| formula | system | method | remark | result |
|---|---|---|---|---|
| clean AlN(101̄0) surface | ordered monolayer of the alcohol C12H26O (R-OH → RO* + H*, R = dodecyl, H* on a surface anion) | BEEF-vdW on rev-vdW-DF2 geometries | not checked against measurements; a small difference, which magnifies errors | ΔE_rxn per additional molecule for a coverage change from 2.59 to 3.24 nm⁻² (exothermic if negative) -4.0 eV; ΔE_rxn per additional molecule for a coverage change from 3.24 to 4.32 nm⁻² (exothermic if negative) -3.2 eV |
| bare Ta(110) substrate | ordered monolayer of the amine C18H39N (R-NH2 → RNH2*, R = octadecyl) | optB88-vdW on rev-vdW-DF2 geometries | not checked against measurements; a small difference, which magnifies errors | ΔE_rxn per additional molecule for a coverage change from 3.72 to 4.35 nm⁻² (exothermic if negative) -1.7 eV; ΔE_rxn per additional molecule for a coverage change from 4.35 to 5.21 nm⁻² (exothermic if negative) -3.3 eV |
| bare Ag(111) substrate | ordered monolayer of the sulfonic acid C10H5F17O3S (R-SO3H → RSO3* + ½ H2, R = 1H,1H,2H,2H-perfluorodecyl) | rev-vdW-DF2 | not checked against measurements; a small difference, which magnifies errors | ΔE_rxn per additional molecule for a coverage change from 2.32 to 2.78 nm⁻² (exothermic if negative) -2.0 eV; ΔE_rxn per additional molecule for a coverage change from 2.78 to 3.47 nm⁻² (exothermic if negative) -1.8 eV |
| bare Rh(111) substrate | ordered monolayer of the thiol C12H10S (R-SH → RS* + ½ H2, R = biphenyl-4-yl) | BEEF-vdW on rev-vdW-DF2 geometries | not checked against measurements; a small difference, which magnifies errors | ΔE_rxn per additional molecule for a coverage change from 3.22 to 4.02 nm⁻² (exothermic if negative) -1.6 eV; ΔE_rxn per additional molecule for a coverage change from 4.02 to 4.60 nm⁻² (exothermic if negative) -0.1 eV |
| bare Ir(111) substrate | ordered monolayer of the carboxylic acid C5H10O2 (R-COOH → RCOO* + ½ H2, R = butyl) | optB88-vdW on rev-vdW-DF2 geometries | not checked against measurements; a thicker slab probably binds a little more strongly; a small difference, which magnifies errors | ΔE_rxn per additional molecule for a coverage change from 3.93 to 4.49 nm⁻² (exothermic if negative) -1.2 eV; ΔE_rxn per additional molecule for a coverage change from 4.49 to 5.24 nm⁻² (exothermic if negative) -1.2 eV |
| clean GaN(101̄0) surface | ordered monolayer of the carboxylic acid C11H5F17O2 (R-COOH → RCOO* + H*, R = 1H,1H,2H,2H-perfluorodecyl, H* on a surface anion) | r²SCAN+rVV10 on rev-vdW-DF2 geometries | not checked against measurements; a small difference, which magnifies errors | ΔE_rxn per additional molecule for a coverage change from 2.03 to 2.43 nm⁻² (exothermic if negative) -4.6 eV; ΔE_rxn per additional molecule for a coverage change from 2.43 to 3.04 nm⁻² (exothermic if negative) -5.0 eV |
| bare rutile SnO2(110) | ordered monolayer of the carboxylic acid C9H18O2 (R-COOH → RCOO* + H*, R = octyl, H* on a surface anion) | rev-vdW-DF2 | not checked against measurements; sensitive to the slab's thickness; a small difference, which magnifies errors; at one density or more, not every molecule is bonded to the surface; at one density or more, protons moved, so the layer isn't quite the equation's product | ΔE_rxn per additional molecule for a coverage change from 3.11 to 4.66 nm⁻² (exothermic if negative) -1.4 eV |